DFT results

2H-stannic sulfide
functional: DFT (LDA)
theoretical band gap E$_g$: 1.22 eV
expt.: band gap = 2.21 eV (CdI2 type, indirect, optical absorption)